compound & case & theory & remark & result \\
\hline
CHC* → C2* + H* on Ru(0001) already carrying 3.9 × 10¹⁴ CN/cm² & simulation cell of 1.02 nm² in the surface plane & r2SCAN+rVV10//rev-vdW-DF2 & the same calculation in rev-vdW-DF2 missed its lab check on clean surfaces' barriers & transition-state energy relative to the adsorbed reactant 1.45 eV; activation energy of the reverse reaction from the separately adsorbed products 0.75 eV; E$_{TS}$(covered) − E$_{TS}$(clean), both relative to the gas phase 0.77 eV \\
surface reaction MoF$_6$(ads) + H(ads) → MoF$_5$(ads) + HF(ads) on Mo(321) bearing 10.8 preadsorbed H per nm² & simulation cell of 1.11 nm² in the surface plane & harmonic transition-state theory on r2SCAN+rVV10//rev-vdW-DF2 & the same calculation in rev-vdW-DF2 missed its lab check on clean surfaces' barriers; an adsorbed state may be short-lived; a ligand has nearly left the adsorbed molecule; the barrier may be too low, as DFT didn't follow the whole path; only an estimate, as no saddle converged; may be too fast, as any rise to the separated fragments isn't counted & log10(k$_f$/s⁻¹) at 200 °C, per site at unit coverages -3.2; log10(k$_f$/s⁻¹) at 300 °C, per site at unit coverages -0.1; log10(k$_f$/s⁻¹) at 400 °C, per site at unit coverages 2.0 \\